Computed values

SrCa₅Zn₄ in P4/mmm, (110) surface, 10.4-Å-thick slab
functional: r2SCAN meta-GGA
nearest-neighbor distance averaged over all atoms: 3.137 Å
vertical distance between the film's topmost and bottommost nuclei: 9.268 Å
shortest interatomic distance d_min: 3.013 Å

Mo₂STe₃ in Pmn2₁, sheet, 2 layers thick
functional: r2SCAN+rVV10
nearest-neighbor distance averaged over all atoms: 2.565 Å
z_max − z_min of the atomic positions: 10.77 Å
average interlayer spacing: 7.036 Å

Cd₂SnSiAs₄ in I-4, (100) surface, 9.0-Å-thick slab
functional: HSE06 hybrid DFT
nearest-neighbor distance averaged over all atoms: 2.490 Å
vertical distance between the film's topmost and bottommost nuclei: 8.957 Å
shortest interatomic distance d_min: 2.352 Å

RbKAg2Te2 in P-3m1, (11-20) surface, 11.8 Å film
functional: HSE06 hybrid DFT
nearest-neighbor distance averaged over all atoms: 2.964 Å
vertical distance between the film's topmost and bottommost nuclei: 10.01 Å
shortest interatomic distance d_min: 2.632 Å

gallium monochloride in C2/m, sheet, 4 layers thick
functional: r2SCAN+D3(BJ)
nearest-neighbor distance averaged over all atoms: 2.401 Å
z_max − z_min of the atomic positions: 19.80 Å
average interlayer spacing: 5.478 Å

Pb4Cd2Se5Te in P-3m1, (10-10) surface, 11.0 Å film
functional: HSE06 hybrid DFT
nearest-neighbor distance averaged over all atoms: 2.805 Å
vertical distance between the film's topmost and bottommost nuclei: 11.40 Å
shortest interatomic distance d_min: 2.589 Å

Sc₇Rh₂Se₂, (010) film, ca. 14 Å thick, in the ordered crystal's own setting, outermost Rh sites occupied by Co
functional: DFT (PBEsol)
nearest-neighbor distance averaged over all atoms: 2.582 Å
z_max − z_min of the atomic positions: 12.30 Å
distance from a substituent to the closest unsubstituted atom of the slab: 2.401 Å

Ni2HfGe2 in P4/nmm, (100) surface, 5.6 Å film
functional: r2SCAN meta-GGA
nearest-neighbor distance averaged over all atoms: 2.399 Å
vertical distance between the film's topmost and bottommost nuclei: 4.693 Å
shortest interatomic distance d_min: 2.245 Å

ScV2 in I4/mmm, (110) surface, 9.0 Å film
functional: r2SCAN meta-GGA
nearest-neighbor distance averaged over all atoms: 2.506 Å
vertical distance between the film's topmost and bottommost nuclei: 7.188 Å
shortest interatomic distance d_min: 2.316 Å

La₄CSe₃ in P2/c, (110) surface, 10.7-Å-thick slab
functional: r2SCAN meta-GGA
nearest-neighbor distance averaged over all atoms: 2.751 Å
vertical distance between the film's topmost and bottommost nuclei: 9.715 Å
shortest interatomic distance d_min: 2.519 Å

ScZrSe, (101) film, ca. 10 Å thick, in the ordered crystal's own setting, outermost Sc sites occupied by Y
functional: DFT (PBEsol)
nearest-neighbor distance averaged over all atoms: 2.710 Å
z_max − z_min of the atomic positions: 9.720 Å
distance from a substituent to the closest unsubstituted atom of the slab: 2.760 Å

KAsF6 in C2/m, (001) surface, 16.8 Å film
functional: HSE06 hybrid DFT
nearest-neighbor distance averaged over all atoms: 1.869 Å
vertical distance between the film's topmost and bottommost nuclei: 14.93 Å
shortest interatomic distance d_min: 1.727 Å

Ge₂SSe in Pmc2₁, sheet, 1-layer
functional: rev-vdW-DF2
nearest-neighbor distance averaged over all atoms: 2.468 Å
z_max − z_min of the atomic positions: 2.504 Å
unit-cell parameter a: 3.831 Å
lattice constant b: 4.284 Å

NpAsS in P4/nmm, (100) surface, 5.7-Å-thick slab
functional: DFT (PBEsol)
nearest-neighbor distance averaged over all atoms: 2.664 Å
vertical distance between the film's topmost and bottommost nuclei: 3.835 Å
shortest interatomic distance d_min: 2.629 Å

SrN6 in Fddd, (010) surface, 8.6 Å film
functional: HSE06 hybrid DFT
nearest-neighbor distance averaged over all atoms: 1.372 Å
vertical distance between the film's topmost and bottommost nuclei: 7.066 Å
shortest interatomic distance d_min: 1.156 Å

strontium arsenide in Immm, (100) surface, 13.7-Å-thick slab
functional: r2SCAN meta-GGA
nearest-neighbor distance averaged over all atoms: 3.011 Å
vertical distance between the film's topmost and bottommost nuclei: 11.62 Å
shortest interatomic distance d_min: 2.870 Å

ZrNiCuAl in P-6m2, (11-20) surface, 4.1 Å film
functional: r2SCAN meta-GGA
nearest-neighbor distance averaged over all atoms: 2.483 Å
vertical distance between the film's topmost and bottommost nuclei: 2.338 Å
shortest interatomic distance d_min: 2.407 Å

Y₂Ni₂Te in P-6m2, (11-20) surface, 4.0-Å-thick slab
functional: r2SCAN meta-GGA
nearest-neighbor distance averaged over all atoms: 2.593 Å
vertical distance between the film's topmost and bottommost nuclei: 2.533 Å
shortest interatomic distance d_min: 2.293 Å

Ru₂PtNiAl₄ in R-3m, (11-20) surface, 6.3-Å-thick slab
functional: r2SCAN meta-GGA
nearest-neighbor distance averaged over all atoms: 2.512 Å
vertical distance between the film's topmost and bottommost nuclei: 4.361 Å
shortest interatomic distance d_min: 2.445 Å

MoAl in P4/nmm, (100) surface, 4.8 Å film
functional: r2SCAN meta-GGA
nearest-neighbor distance averaged over all atoms: 2.613 Å
vertical distance between the film's topmost and bottommost nuclei: 3.412 Å
shortest interatomic distance d_min: 2.535 Å

La₂Pd₂Ge in P4/mbm, (101) surface, 10.6-Å-thick slab
functional: r2SCAN meta-GGA
nearest-neighbor distance averaged over all atoms: 2.731 Å
vertical distance between the film's topmost and bottommost nuclei: 9.470 Å
shortest interatomic distance d_min: 2.546 Å

Ni₃CuAl₂ in Cmmm, (100) surface, 5.2-Å-thick slab
functional: r2SCAN meta-GGA
nearest-neighbor distance averaged over all atoms: 2.439 Å
vertical distance between the film's topmost and bottommost nuclei: 3.443 Å
shortest interatomic distance d_min: 2.418 Å

LaIrCoO6 in P312, (11-20) surface, 10.1 Å film
functional: r2SCAN meta-GGA
remark: doubtful
nearest-neighbor distance averaged over all atoms: 1.902 Å
vertical distance between the film's topmost and bottommost nuclei: 9.428 Å
shortest interatomic distance d_min: 1.669 Å

BaSr in P-3m1, (10-10) surface, 14.7-Å-thick slab
functional: r2SCAN meta-GGA
nearest-neighbor distance averaged over all atoms: 4.304 Å
vertical distance between the film's topmost and bottommost nuclei: 13.08 Å
shortest interatomic distance d_min: 4.237 Å